Compound	Case	Theory	Remark	Minimum energy thermochemically required for the reaction at 0 K [eV]
gas-phase dissociative ionization e⁻ + C2H3F → CHF=CH⁺ (rearranged) + H + 2 e⁻	parent molecule: fluoroethylene	B2GP-PLYP-D3(BJ)//ωB97X-D3(BJ)	this method's mean absolute error is over its lab check's limit	13.50